## rock-salt LaSb, neutral V_La defect, in the antimony-rich limit, using a cell of 32 atoms
PET-OMAD-S (machine-learned potential) results
energy of formation: 1.84 eV